Relaxed structures from a DFT study of the reaction O-H* + (O)2Si(OEt)2* → (O)3Si(OEt)* + EtOH (later ligand exchange; following O-H* + Si(OEt)4 → O-Si(OEt)3* + EtOH and then O-H* + O-Si(OEt)3* → (O)2Si(OEt)2* + EtOH; the grafted Si is bonded to two O of the surface) on hydroxylated α-Al2O3(0001), with 15.3 bridging OH per nm²

They can include metastable forms, forms that only their symmetry keeps from distorting, and reference structures, such as a clean host or a free molecule. Many lattices were held, and may come from another functional. Learned potentials proposed many of the starting structures, and made any amorphous part.

A slab (49 Al, 4 C, 29 H, 86 O and 1 Si atoms), relaxed in r2SCAN+rVV10 with the first 35 atoms held:
169
Lattice="12.5758 0 0 -6.2879 10.891 0 0 0 25" pbc="T T F"
Al 0.001 0 6
Al 8.085 1.556 6
Al 3.594 3.112 6
Al -0.897 4.668 6
Al 7.187 6.224 6
Al 2.696 7.78 6
Al -1.796 9.335 6
O 11.002 0.59 6.137
O 1.299 1.069 6.137
O 3.871 1.453 6.137
O 6.511 2.146 6.137
O 9.383 2.625 6.137
O -0.621 3.009 6.137
O 2.019 3.702 6.137
O 4.892 4.181 6.137
O 7.464 4.565 6.137
O -2.472 5.258 6.137
O 0.401 5.737 6.137
O 2.972 6.121 6.137
O 5.612 6.814 6.137
O -4.091 7.293 6.137
O -1.519 7.677 6.137
O 1.121 8.369 6.137
O 3.994 8.848 6.137
O 6.565 9.233 6.137
O -3.37 9.925 6.137
O -0.498 10.404 6.137
O 2.074 10.788 6.137
Al 5.39 1.038 7.002
Al 0.899 2.594 7.002
Al 8.984 4.149 7.002
Al 4.492 5.705 7.002
Al 0.001 7.261 7.002
Al -4.49 8.817 7.002
Al 3.594 10.373 7.002
Al 2.697 0.519 7.28
Al 10.778 2.074 7.276
Al 6.289 3.631 7.28
Al 1.799 5.187 7.278
Al -2.696 6.742 7.277
Al 5.391 8.298 7.28
Al 0.9 9.856 7.278
O 4.278 0.069 8.283
O 6.788 0.558 8.277
O 9.598 0.93 8.276
O -0.213 1.621 8.274
O 2.298 2.118 8.284
O 5.108 2.489 8.282
O 7.868 3.177 8.276
O 10.377 3.67 8.266
O 0.619 4.046 8.281
O 3.376 4.731 8.287
O 5.886 5.223 8.277
O 8.698 5.599 8.273
O -1.114 6.291 8.274
O 1.4 6.783 8.28
O 4.202 7.15 8.28
O 6.974 7.848 8.273
O -3.089 8.341 8.275
O -0.279 8.711 8.283
O 2.474 9.4 8.28
O 4.991 9.893 8.273
O -4.769 10.27 8.275
Al -0.907 4.663 9.135
Al -6.284 10.889 9.145
Al 8.086 1.554 9.152
Al 3.603 3.107 9.162
Al 7.186 6.224 9.15
Al 2.696 7.782 9.155
Al -1.794 9.337 9.154
Al 5.395 1.037 9.615
Al 0.892 2.589 9.603
Al 8.971 4.149 9.605
Al 4.493 5.704 9.609
Al -0.007 7.271 9.601
Al -4.484 8.817 9.603
Al 3.591 10.373 9.606
O -0.639 3.232 10.43
O -2.292 5.149 10.449
O 5.806 6.715 10.434
O 3.805 8.735 10.446
O 6.575 9.469 10.445
O 8.361 0.117 10.459
O 11.191 0.477 10.457
O 1.118 0.97 10.463
O 3.878 1.68 10.475
O 6.694 2.035 10.467
O 9.196 2.516 10.452
O 2.213 3.584 10.482
O 4.686 4.082 10.488
O 7.46 4.788 10.455
O 0.205 5.646 10.451
O 2.957 6.319 10.484
O 8.304 7.187 10.454
O -1.521 7.902 10.458
O 1.311 8.227 10.494
O -3.177 9.814 10.464
O -0.673 10.291 10.468
Al 1.755 5.161 11.309
Al 2.706 0.514 11.385
Al 10.774 2.071 11.374
Al 6.292 3.64 11.411
Al -2.699 6.745 11.384
Al 5.414 8.316 11.353
Al 0.917 9.843 11.393
Al -0.013 0.029 11.715
Al 8.061 1.579 11.719
Al -0.951 4.687 11.695
Al 7.172 6.235 11.72
Al 2.696 7.775 11.738
Al -1.802 9.35 11.723
Al 3.584 3.13 11.754
O 0.593 4.208 12.481
O 8.713 5.761 12.543
O 4.29 7.342 12.496
O 6.945 0.428 12.603
O 9.606 1.098 12.557
O -0.417 1.556 12.61
O 2.461 1.982 12.627
H 0.329 2.181 12.596
O 5.121 2.665 12.597
O 7.656 3.095 12.612
O 10.522 3.552 12.594
O 6.049 5.118 12.598
H 5.155 5.492 12.578
O -1.326 6.206 12.612
O 6.788 7.781 12.592
O -2.94 8.225 12.6
H 7.554 8.381 12.617
O -0.257 8.846 12.564
O 2.287 9.302 12.622
O 5.148 9.79 12.587
O -4.761 10.437 12.557
O -2.205 10.87 12.628
H 4.839 0.593 12.659
H 8.387 3.733 12.671
H -0.594 6.843 12.659
H 3.046 9.913 12.651
O 3.193 4.598 12.762
O 1.751 6.592 12.81
H 7.329 0.161 13.442
H 2.897 1.662 13.423
H 5.361 3.045 13.446
H -1.66 3.281 13.428
H 0.671 4.366 13.437
H 4.404 7.495 13.439
H -2.576 7.932 13.44
H 5.516 9.477 13.418
H 9.77 1.364 13.463
H 8.852 5.942 13.472
H -0.078 9.081 13.476
H -4.598 10.686 13.467
Si 2.575 5.634 13.832
O 1.466 4.915 14.836
O 3.648 6.361 14.832
H 6.265 6.956 14.804
H 0.475 2.404 14.915
H 5.042 4.82 14.955
H 2.73 3.35 15.375
C 4.697 5.681 15.541
C 1.831 3.87 15.739
C 5.846 6.635 15.763
C 0.683 2.895 15.87
H -0.219 3.418 16.2
H 6.635 6.14 16.336
H 5.51 7.512 16.324
H 4.295 5.321 16.496
H 0.921 2.124 16.608
H 2.074 4.318 16.711

A slab (49 Al, 4 C, 29 H, 86 O and 1 Si atoms), relaxed in r2SCAN+rVV10 with the first 35 atoms held:
169
Lattice="12.5758 0 0 -6.2879 10.891 0 0 0 25" pbc="T T F"
Al 0.001 0 6
Al 8.085 1.556 6
Al 3.594 3.112 6
Al -0.897 4.668 6
Al 7.187 6.224 6
Al 2.696 7.78 6
Al -1.796 9.335 6
O 11.002 0.59 6.137
O 1.299 1.069 6.137
O 3.871 1.453 6.137
O 6.511 2.146 6.137
O 9.383 2.625 6.137
O -0.621 3.009 6.137
O 2.019 3.702 6.137
O 4.892 4.181 6.137
O 7.464 4.565 6.137
O -2.472 5.258 6.137
O 0.401 5.737 6.137
O 2.972 6.121 6.137
O 5.612 6.814 6.137
O -4.091 7.293 6.137
O -1.519 7.677 6.137
O 1.121 8.369 6.137
O 3.994 8.848 6.137
O 6.565 9.233 6.137
O -3.37 9.925 6.137
O -0.498 10.404 6.137
O 2.074 10.788 6.137
Al 5.39 1.038 7.002
Al 0.899 2.594 7.002
Al 8.984 4.149 7.002
Al 4.492 5.705 7.002
Al 0.001 7.261 7.002
Al -4.49 8.817 7.002
Al 3.594 10.373 7.002
Al 2.696 0.519 7.28
Al 10.778 2.074 7.276
Al 6.289 3.631 7.28
Al 1.799 5.187 7.278
Al -2.697 6.742 7.277
Al 5.391 8.298 7.28
Al 0.899 9.856 7.278
O 4.278 0.069 8.283
O 6.788 0.558 8.277
O 9.598 0.929 8.276
O -0.213 1.621 8.275
O 2.298 2.118 8.283
O 5.108 2.488 8.282
O 7.868 3.176 8.276
O 10.377 3.67 8.267
O 0.619 4.046 8.281
O 3.375 4.732 8.286
O 5.886 5.223 8.276
O 8.698 5.599 8.273
O -1.115 6.291 8.274
O 1.398 6.784 8.28
O 4.202 7.151 8.279
O 6.974 7.848 8.273
O -3.089 8.341 8.275
O -0.279 8.712 8.283
O 2.474 9.4 8.28
O 4.991 9.893 8.274
O -4.77 10.27 8.275
Al -0.908 4.663 9.135
Al -6.284 10.888 9.146
Al 8.086 1.554 9.152
Al 3.603 3.107 9.16
Al 7.187 6.223 9.152
Al 2.695 7.781 9.154
Al -1.795 9.338 9.153
Al 5.395 1.038 9.615
Al 0.892 2.589 9.603
Al 8.971 4.148 9.607
Al 4.494 5.704 9.61
Al -0.008 7.272 9.6
Al -4.484 8.816 9.604
Al 3.591 10.372 9.606
O -0.637 3.232 10.432
O 5.808 6.714 10.432
O 3.803 8.735 10.449
O 6.575 9.468 10.446
O 8.362 0.115 10.461
O 11.191 0.476 10.458
O 1.117 0.97 10.465
O 3.878 1.681 10.476
O 6.694 2.034 10.468
O 9.197 2.514 10.452
O 2.212 3.584 10.481
O 4.686 4.081 10.485
O 7.461 4.787 10.455
O -2.292 5.148 10.45
O 0.203 5.646 10.45
O 2.955 6.321 10.477
O 8.303 7.188 10.456
O -1.521 7.902 10.46
O 1.309 8.23 10.494
O -3.178 9.815 10.465
O -0.675 10.292 10.468
Al 1.755 5.163 11.302
Al 2.705 0.516 11.386
Al 10.775 2.07 11.374
Al 6.294 3.639 11.415
Al -2.701 6.745 11.386
Al 5.415 8.312 11.351
Al 0.914 9.844 11.392
Al -0.015 0.027 11.716
Al 8.062 1.577 11.718
Al 3.588 3.133 11.75
Al -0.951 4.687 11.696
Al 7.168 6.233 11.726
Al 2.696 7.776 11.736
Al -1.805 9.351 11.722
O 0.594 4.21 12.486
O 8.714 5.762 12.542
O 4.29 7.332 12.488
O 6.946 0.427 12.603
O 9.607 1.095 12.559
O -0.418 1.554 12.612
O 2.463 1.989 12.628
H 0.329 2.178 12.599
O 5.117 2.676 12.608
O 7.661 3.09 12.611
O 10.523 3.551 12.595
O 6.06 5.107 12.599
H 5.162 5.466 12.62
O -1.324 6.206 12.613
O 6.779 7.778 12.598
O -2.941 8.226 12.601
H 7.546 8.377 12.627
O -0.261 8.85 12.568
O 2.29 9.303 12.627
O 5.145 9.788 12.585
H 3.049 9.916 12.637
O -4.762 10.441 12.559
O -2.206 10.872 12.629
H 4.837 0.597 12.662
H 8.387 3.731 12.673
O 3.196 4.617 12.741
H -0.592 6.843 12.656
O 1.736 6.595 12.793
H 7.332 0.167 13.444
H 2.903 1.668 13.421
H 5.343 3.092 13.446
H -1.657 3.278 13.427
H 0.667 4.372 13.441
H 4.483 7.412 13.426
H -2.578 7.931 13.44
H 5.513 9.466 13.413
H 9.769 1.365 13.463
H 8.84 5.94 13.474
H -0.098 9.112 13.475
H -4.601 10.692 13.469
Si 2.58 5.645 13.81
O 1.497 4.936 14.85
O 3.704 6.295 14.809
H 0.639 2.384 14.914
H 3.279 8.937 14.971
H 2.869 3.43 15.291
H 4.883 8.536 15.632
C 1.963 3.889 15.712
C 3.805 8.482 15.816
C 0.875 2.853 15.874
C 3.38 7.039 15.988
H 2.305 6.97 16.196
H -0.033 3.316 16.27
H 1.194 2.073 16.571
H 2.236 4.33 16.679
H 3.586 9.059 16.719
H 3.914 6.573 16.824

A slab (49 Al, 4 C, 29 H, 86 O and 1 Si atoms), relaxed in r2SCAN+rVV10 with the first 35 atoms held:
169
Lattice="12.5758 0 0 -6.2879 10.891 0 0 0 25" pbc="T T F"
Al 0.001 0 6
Al 8.085 1.556 6
Al 3.594 3.112 6
Al -0.897 4.668 6
Al 7.187 6.224 6
Al 2.696 7.78 6
Al -1.796 9.335 6
O 11.002 0.59 6.137
O 1.299 1.069 6.137
O 3.871 1.453 6.137
O 6.511 2.146 6.137
O 9.383 2.625 6.137
O -0.621 3.009 6.137
O 2.019 3.702 6.137
O 4.892 4.181 6.137
O 7.464 4.565 6.137
O -2.472 5.258 6.137
O 0.401 5.737 6.137
O 2.972 6.121 6.137
O 5.612 6.814 6.137
O -4.091 7.293 6.137
O -1.519 7.677 6.137
O 1.121 8.369 6.137
O 3.994 8.848 6.137
O 6.565 9.233 6.137
O -3.37 9.925 6.137
O -0.498 10.404 6.137
O 2.074 10.788 6.137
Al 5.39 1.038 7.002
Al 0.899 2.594 7.002
Al 8.984 4.149 7.002
Al 4.492 5.705 7.002
Al 0.001 7.261 7.002
Al -4.49 8.817 7.002
Al 3.594 10.373 7.002
Al 2.697 0.519 7.28
Al 10.778 2.073 7.277
Al 6.289 3.631 7.279
Al 1.8 5.187 7.278
Al -2.696 6.742 7.278
Al 5.391 8.298 7.279
Al 0.9 9.856 7.278
O 4.279 0.069 8.283
O 6.788 0.559 8.277
O 9.598 0.93 8.275
O -0.213 1.621 8.274
O 2.298 2.117 8.282
O 5.108 2.49 8.281
O 7.868 3.177 8.277
O 10.376 3.671 8.268
O 0.619 4.046 8.28
O 3.377 4.732 8.284
O 5.887 5.223 8.276
O 8.699 5.599 8.275
O -1.114 6.291 8.275
O 1.399 6.784 8.28
O 4.203 7.15 8.279
O 6.975 7.848 8.273
O -3.089 8.341 8.276
O -0.279 8.711 8.283
O 2.474 9.4 8.279
O 4.991 9.893 8.273
O -4.769 10.269 8.275
Al -0.907 4.663 9.136
Al -6.284 10.888 9.146
Al 8.085 1.556 9.152
Al 3.602 3.107 9.159
Al 7.187 6.224 9.152
Al 2.696 7.782 9.154
Al -1.793 9.338 9.154
Al 5.395 1.038 9.616
Al 0.893 2.588 9.603
Al 8.971 4.15 9.607
Al 4.494 5.704 9.607
Al -0.007 7.271 9.6
Al -4.483 8.818 9.604
Al 3.59 10.374 9.606
O -0.639 3.232 10.43
O 5.808 6.715 10.434
O 3.804 8.736 10.444
O 6.574 9.467 10.446
O 8.361 0.119 10.458
O 11.191 0.477 10.456
O 1.117 0.968 10.462
O 3.877 1.679 10.474
O 6.694 2.037 10.468
O 9.197 2.517 10.453
O 2.216 3.586 10.472
O 4.686 4.083 10.487
O 7.461 4.788 10.458
O -2.291 5.149 10.456
O 0.204 5.645 10.453
O 2.957 6.322 10.477
O 8.305 7.188 10.456
O -1.519 7.902 10.461
O 1.309 8.23 10.492
O -3.177 9.814 10.465
O -0.674 10.293 10.468
Al 1.759 5.161 11.301
Al 2.704 0.514 11.388
Al 10.777 2.071 11.373
Al 6.291 3.641 11.414
Al -2.699 6.746 11.384
Al 5.415 8.314 11.354
Al 0.917 9.846 11.392
Al -0.016 0.027 11.716
Al 8.061 1.582 11.719
Al 3.583 3.128 11.747
Al -0.946 4.685 11.699
Al 7.172 6.234 11.722
Al 2.697 7.78 11.733
Al -1.804 9.354 11.722
O 0.602 4.208 12.473
O 8.715 5.761 12.548
O 4.289 7.338 12.488
O 6.946 0.43 12.603
O 9.606 1.1 12.556
O -0.42 1.551 12.612
O 2.447 1.989 12.607
H 0.339 2.16 12.612
O 5.117 2.669 12.598
O 7.655 3.095 12.613
O -2.045 3.551 12.603
O 6.049 5.119 12.604
H 5.158 5.5 12.584
O -1.318 6.21 12.617
H -0.588 6.852 12.644
O 6.786 7.778 12.598
O -2.938 8.225 12.601
H 7.549 8.382 12.623
O -0.26 8.85 12.569
O 2.287 9.305 12.621
O 5.145 9.786 12.584
H 3.046 9.916 12.649
O -4.763 10.435 12.557
O -2.209 10.871 12.629
H 4.828 0.602 12.667
H 8.383 3.735 12.678
O 3.181 4.6 12.75
O 1.746 6.601 12.797
H 7.335 0.167 13.442
H 2.828 1.713 13.446
H 5.346 3.05 13.449
H -1.636 3.252 13.421
H 0.728 4.257 13.434
H 4.408 7.481 13.433
H -2.568 7.933 13.439
H 5.507 9.475 13.419
H 9.772 1.364 13.462
H 8.833 5.967 13.476
H -0.092 9.122 13.473
H -4.597 10.679 13.468
Si 2.572 5.636 13.814
O 1.557 4.827 14.843
O 3.614 6.419 14.809
H -1.132 5.116 14.91
H 6.252 6.75 14.925
H 4.816 4.747 15.123
H 0.727 6.623 15.502
C 4.531 5.678 15.631
C 0.776 5.565 15.795
C -0.616 4.977 15.865
C 5.759 6.521 15.875
H -0.566 3.91 16.1
H 5.487 7.457 16.371
H 6.464 5.983 16.514
H 4.027 5.415 16.57
H -1.199 5.473 16.646
H 1.28 5.511 16.767

A slab (49 Al, 4 C, 29 H, 86 O and 1 Si atoms), relaxed in r2SCAN+rVV10 with the first 35 atoms held:
169
Lattice="12.5758 0 0 -6.2879 10.891 0 0 0 25" pbc="T T F"
Al 0.001 0 6
Al 8.085 1.556 6
Al 3.594 3.112 6
Al -0.897 4.668 6
Al 7.187 6.224 6
Al 2.696 7.78 6
Al -1.796 9.335 6
O 11.002 0.59 6.137
O 1.299 1.069 6.137
O 3.871 1.453 6.137
O 6.511 2.146 6.137
O 9.383 2.625 6.137
O -0.621 3.009 6.137
O 2.019 3.702 6.137
O 4.892 4.181 6.137
O 7.464 4.565 6.137
O -2.472 5.258 6.137
O 0.401 5.737 6.137
O 2.972 6.121 6.137
O 5.612 6.814 6.137
O -4.091 7.293 6.137
O -1.519 7.677 6.137
O 1.121 8.369 6.137
O 3.994 8.848 6.137
O 6.565 9.233 6.137
O -3.37 9.925 6.137
O -0.498 10.404 6.137
O 2.074 10.788 6.137
Al 5.39 1.038 7.002
Al 0.899 2.594 7.002
Al 8.984 4.149 7.002
Al 4.492 5.705 7.002
Al 0.001 7.261 7.002
Al -4.49 8.817 7.002
Al 3.594 10.373 7.002
Al 2.696 0.52 7.28
Al 10.778 2.074 7.276
Al 6.289 3.631 7.28
Al 1.8 5.187 7.278
Al -2.696 6.742 7.277
Al 5.392 8.298 7.279
Al 0.899 9.856 7.279
O 4.278 0.07 8.283
O 6.788 0.558 8.277
O 9.598 0.928 8.275
O -0.213 1.621 8.273
O 2.298 2.118 8.283
O 5.109 2.489 8.283
O 7.868 3.176 8.276
O 10.376 3.67 8.266
O 0.619 4.047 8.28
O 3.378 4.732 8.284
O 5.887 5.222 8.274
O 8.699 5.599 8.273
O -1.115 6.291 8.275
O 1.398 6.784 8.281
O 4.202 7.151 8.279
O 6.976 7.848 8.271
O -3.088 8.342 8.275
O -0.28 8.711 8.283
O 2.474 9.399 8.281
O 4.99 9.892 8.274
O -4.77 10.27 8.274
Al -0.909 4.662 9.135
Al -6.284 10.89 9.144
Al 8.085 1.554 9.151
Al 3.603 3.108 9.162
Al 7.188 6.223 9.15
Al 2.695 7.781 9.155
Al -1.794 9.34 9.154
Al 5.393 1.039 9.617
Al 0.894 2.591 9.603
Al 8.971 4.147 9.607
Al 4.496 5.704 9.607
Al -0.01 7.272 9.6
Al -4.483 8.817 9.603
Al 3.59 10.37 9.605
O -0.643 3.23 10.423
O 5.813 6.714 10.424
O 6.574 9.467 10.444
O 8.361 0.113 10.461
O 11.19 0.473 10.457
O 1.115 0.971 10.464
O 3.878 1.683 10.477
O 6.694 2.033 10.469
O 9.197 2.512 10.45
O 2.223 3.591 10.47
O 4.689 4.085 10.49
O 7.463 4.785 10.456
O -2.291 5.149 10.454
O 0.2 5.645 10.451
O 2.954 6.322 10.473
O 8.304 7.188 10.455
O -1.521 7.903 10.463
O 1.306 8.228 10.498
O 3.801 8.733 10.45
O -3.179 9.818 10.464
O -0.675 10.293 10.468
Al 1.758 5.167 11.292
Al 5.415 8.309 11.342
Al 2.704 0.522 11.389
Al 10.777 2.07 11.369
Al 6.296 3.635 11.418
Al -2.703 6.745 11.384
Al 0.913 9.843 11.394
Al 12.557 0.022 11.715
Al 8.064 1.576 11.717
Al -0.945 4.685 11.7
Al 7.166 6.23 11.722
Al 2.693 7.769 11.741
Al -1.809 9.357 11.72
Al 3.586 3.146 11.758
O 0.613 4.197 12.44
O 8.713 5.762 12.544
O 4.295 7.318 12.468
O 6.949 0.426 12.604
O 9.609 1.094 12.557
O -0.422 1.549 12.611
O 2.445 2.003 12.612
H 0.345 2.147 12.59
O 5.116 2.674 12.606
O 7.663 3.087 12.611
O -2.05 3.552 12.593
O 6.059 5.106 12.599
H 5.149 5.435 12.613
O -1.319 6.21 12.615
H -0.589 6.853 12.637
O 6.777 7.774 12.597
O -2.944 8.227 12.599
H 7.545 8.372 12.627
O -0.268 8.857 12.579
O 2.289 9.298 12.629
O 5.146 9.778 12.588
H 3.048 9.91 12.642
O -4.764 10.443 12.558
O -2.212 10.876 12.629
H 4.821 0.611 12.668
H 8.388 3.73 12.674
O 3.199 4.629 12.773
O 1.713 6.589 12.787
H 7.339 0.172 13.445
H -1.671 3.272 13.43
H 0.844 4.099 13.375
H 4.557 7.316 13.389
H -2.584 7.94 13.442
H 5.538 9.449 13.402
H 9.771 1.365 13.461
H 2.828 1.729 13.45
H 5.334 3.071 13.455
H 8.83 5.949 13.476
H -0.126 9.17 13.474
H -4.599 10.685 13.47
Si 2.526 5.636 13.838
H 3.606 8.461 14.62
O 1.556 4.716 14.813
H -0.309 5.62 14.778
O 3.541 6.401 14.867
H -0.469 3.101 15.114
H 1.293 7.9 15.316
C 3.436 7.72 15.412
C 0.339 5.071 15.475
C -0.334 3.801 15.946
H 4.244 7.805 16.145
C 2.097 8.008 16.052
H 0.56 5.721 16.328
H -1.311 4.024 16.382
H 2.081 9.04 16.417
H 0.278 3.293 16.696
H 1.906 7.341 16.895

A slab (49 Al, 4 C, 29 H, 86 O and 1 Si atoms), relaxed in r2SCAN+rVV10 with the first 35 atoms held:
169
Lattice="12.5758 0 0 -6.2879 10.891 0 0 0 25" pbc="T T F"
Al 0.001 0 6
Al 8.085 1.556 6
Al 3.594 3.112 6
Al -0.897 4.668 6
Al 7.187 6.224 6
Al 2.696 7.78 6
Al -1.796 9.335 6
O 11.002 0.59 6.137
O 1.299 1.069 6.137
O 3.871 1.453 6.137
O 6.511 2.146 6.137
O 9.383 2.625 6.137
O -0.621 3.009 6.137
O 2.019 3.702 6.137
O 4.892 4.181 6.137
O 7.464 4.565 6.137
O -2.472 5.258 6.137
O 0.401 5.737 6.137
O 2.972 6.121 6.137
O 5.612 6.814 6.137
O -4.091 7.293 6.137
O -1.519 7.677 6.137
O 1.121 8.369 6.137
O 3.994 8.848 6.137
O 6.565 9.233 6.137
O -3.37 9.925 6.137
O -0.498 10.404 6.137
O 2.074 10.788 6.137
Al 5.39 1.038 7.002
Al 0.899 2.594 7.002
Al 8.984 4.149 7.002
Al 4.492 5.705 7.002
Al 0.001 7.261 7.002
Al -4.49 8.817 7.002
Al 3.594 10.373 7.002
Al 2.695 0.517 7.279
Al 10.776 2.073 7.28
Al 6.291 3.629 7.278
Al 1.797 5.189 7.271
Al -2.696 6.744 7.28
Al 5.392 8.298 7.276
Al 0.898 9.857 7.28
O 4.275 0.069 8.282
O 6.786 0.559 8.278
O 9.595 0.931 8.279
O -0.222 1.625 8.287
O 2.292 2.111 8.27
O 5.107 2.487 8.276
O 7.87 3.177 8.281
O 10.383 3.664 8.285
O 0.604 4.043 8.277
O 3.378 4.732 8.269
O 5.896 5.225 8.275
O 8.705 5.596 8.279
O -1.111 6.29 8.285
O 1.399 6.782 8.286
O 4.216 7.161 8.259
O 6.976 7.846 8.275
O -3.092 8.34 8.274
O -0.283 8.712 8.28
O 2.474 9.406 8.281
O 4.988 9.895 8.276
O -4.777 10.266 8.275
Al 3.597 3.104 9.137
Al 6.286 10.882 9.15
Al 8.081 1.554 9.158
Al -0.91 4.663 9.154
Al 7.2 6.225 9.16
Al 2.714 7.798 9.153
Al -1.799 9.337 9.154
Al 5.385 1.039 9.62
Al 0.88 2.573 9.592
Al 8.971 4.146 9.621
Al 4.533 5.702 9.577
Al -0.013 7.275 9.602
Al -4.497 8.815 9.608
Al 3.586 10.374 9.618
O 2.177 3.598 10.413
O 3.02 6.374 10.391
O 5.801 6.712 10.44
O 8.357 0.119 10.467
O 11.181 0.48 10.472
O 1.1 0.95 10.454
O 3.849 1.68 10.466
O 6.685 2.036 10.474
O 9.205 2.515 10.467
O -0.591 3.244 10.521
O 4.672 4.076 10.456
O 7.455 4.785 10.465
O -2.282 5.146 10.466
O 0.214 5.607 10.464
O 8.296 7.186 10.459
O -1.526 7.905 10.457
O 1.3 8.228 10.486
O 3.794 8.744 10.467
O 6.55 9.45 10.456
O -3.19 9.813 10.461
O -0.683 10.295 10.468
Al 1.878 5.241 11.126
Al 2.682 0.504 11.398
Al 10.788 2.076 11.407
Al 6.262 3.632 11.43
Al -2.712 6.756 11.388
Al 5.37 8.283 11.376
Al 0.908 9.845 11.397
Al 8.065 1.584 11.726
Al 3.544 3.129 11.709
Al -0.929 4.722 11.746
Al 7.151 6.223 11.735
Al -1.818 9.367 11.723
Al 6.24 10.867 11.714
Al 2.63 7.714 11.775
H 0.515 1.918 12.497
O 2.332 2.021 12.521
O 6.95 0.433 12.602
O 9.619 1.114 12.574
O -0.376 1.532 12.625
O 5.054 2.682 12.598
O 7.637 3.092 12.616
O -2.037 3.564 12.602
O 3.044 4.631 12.55
O 6.018 5.107 12.594
H 5.121 5.478 12.629
O 8.702 5.766 12.556
O -1.334 6.253 12.596
O 1.581 6.442 12.577
H -0.583 6.874 12.62
O 4.22 7.292 12.551
O 6.748 7.762 12.607
O -2.96 8.241 12.596
H 7.505 8.374 12.632
O -0.28 8.87 12.574
O 2.261 9.269 12.631
O 5.112 9.758 12.61
O -4.787 10.423 12.56
O -2.244 10.885 12.619
H 4.761 0.649 12.691
H 8.344 3.755 12.681
H 3.049 9.842 12.663
O 0.47 4.371 13.017
H 0.515 3.444 13.291
H -2.603 7.962 13.444
H 5.504 9.457 13.435
H 7.304 0.184 13.46
H 9.755 1.345 13.494
H 2.478 2.083 13.478
H 5.214 3.073 13.463
H -1.775 3.356 13.5
H 8.812 5.981 13.483
H 4.363 7.485 13.48
H -0.142 9.134 13.485
H -4.581 10.656 13.467
Si 1.949 5.138 13.697
H 1.68 8.008 14.406
O 2.197 3.702 14.644
H -0.529 6.943 14.916
O 2.022 6.065 15.062
H 0.811 1.531 15.32
C 1.549 7.383 15.292
C 0.093 7.357 15.716
C 1.56 3.477 15.886
H 0.561 3.944 15.906
H -0.262 8.368 15.952
H 2.419 1.509 16.078
C 1.432 1.981 16.104
H 2.17 7.801 16.095
H -0.039 6.739 16.608
H 2.136 3.942 16.697
H 0.973 1.759 17.071
